DFT results

compound  space group  functional  remark  result
MnCoNi2  P4/mmm  r2SCAN meta-GGA  metallic, and in good metals electrons carry most of the heat  B/G ratio 2.12; longitudinal elastic wave velocity (vl) 5.81 km/s; transverse acoustic velocity 3.13 km/s; mean sound velocity vm 3.49 km/s; θD 462 K; minimum lattice thermal conductivity κ_min 1.3 W/(m K)
Zr2CrBa3O9  C2/m  r²SCAN+U  -  second-order elastic constant C46 4.3 GPa
In5Au2La4  P2/m  r2SCAN meta-GGA  -  electronic density of states at the Fermi level N(EF) 0.74 per eV per atom
Ga2ZnRh4Y  P4/mmm  r2SCAN meta-GGA  -  ρλ figure of merit along the worst transport axis 27.3 ×10⁻¹⁶ Ω m²
Ca2PO4Cl  Pbcm  r2SCAN meta-GGA  -  hydrostatic pressure coefficient of the energy gap 33.9 meV/GPa; computed derivative of the band gap with respect to ln V -2.41 eV; computed logarithmic volume derivative of the minimum direct bandgap -2.86 eV; bulk modulus 71.1 GPa
Ni3Rh4  Cm  r2SCAN meta-GGA  -  average volume per atom 13 Å^3/atom
In2La3  P4/mbm  r2SCAN meta-GGA  -  ρλ figure of merit along the worst transport axis 29.8 ×10⁻¹⁶ Ω m²
Al9Mn3Ge  P6_3/mmc  r2SCAN meta-GGA  -  average volume per atom 15 Å^3/atom